DFT results

NdTiTaO6 (C2); an optimally tuned hybrid (PBE-based) (remark: 4f levels left out); calculated energy difference ΔEg between the smallest direct and fundamental band gaps using the optimally tuned (OT) hybrid 0.18 eV; tuned SR EXX fraction 23.3 %; Wannier function spread (tuning orbital) 1.12 Å²